- Al2InNP2 [Imm2, #44], biaxially strained by +3% in the (001) plane: PET-OMat-S (machine-learned potential) strain energy Es 12.21 meV per atom, direction-averaged in-plane stress σip (positive for tension) 3.443 GPa
- AlLaTe2 [Pm, #6], -1.2% uniaxial deformation along [001]: DFT (PBEsol) strain energy Es 1.261 meV per atom, uniaxial tensile stress (negative in compression) -1.208 GPa
- CsK2Tl2H5 [C2/m]: hybrid DFT (HSE06) ΔHf 0.07 eV per atom
- Pd2B [Pnnm, #58], +2% uniaxial deformation along [001]: DFT (r2SCAN) (remark: without LO-TO splitting) highest-frequency Γ mode without LO–TO splitting 562 cm-1
- SnCuIrHf [I-4m2, #119]: DFT (r2SCAN) (remark: doubtful: the gap is so narrow that the bands may be inverted) hole effective mass (harmonic mean over directions) 0.415 m₀
- InSrBa2 [P4mm, #99]: DFT (PBEsol) directionally averaged resistivity–mean free path product 23.42 10⁻¹⁶ Ω m², in-plane ρλ product 19.01 10⁻¹⁶ Ω m², c-axis resistivity scaling figure of merit (ρ0λ) 43.63 10⁻¹⁶ Ω m², Voigt-Reuss-Hill Poisson ratio ν_VRH 0.231, longitudinal wave speed cL in a polycrystal 2.488 km s⁻¹, vt (polycrystal) 1.473 km s⁻¹
- Al6AgSr [P4/mmm, #123]: r2SCAN+SOC near-Fermi-level density of states (DOS, window half-width ≈ 0.2 eV) 0.281 states/eV per atom
- VTi4 [I4/m, #87]: DFT (r2SCAN) near-Fermi-level density of states (DOS, window half-width ≈ 0.2 eV) 1.871 states/eV per atom
- Al3PtWTi [Amm2, #38]: hybrid DFT (HSE06) near-Fermi-level density of states (DOS, window half-width ≈ 0.2 eV) 0.214 states/eV per atom, shear modulus (VRH average) 86.46 GPa, VRH-averaged elastic modulus E 222.6 GPa, Voigt-Reuss-Hill Poisson ratio ν_VRH 0.287, longitudinal wave speed cL in a polycrystal 5.560 km s⁻¹, vt (polycrystal) 3.037 km s⁻¹
- AlReGe [P4/nmm, #129], lattice fixed to that of ReAlSi: r2SCAN-L calculated band-gap energy 0.28 eV
- TaTi2N3 [Amm2]: DFT (PBEsol) bulk modulus B0 297 GPa
- V2ZnCa3O8 [R-3m, #166]: SOGGA total magnetic moment per atom 0.14 μ_B/atom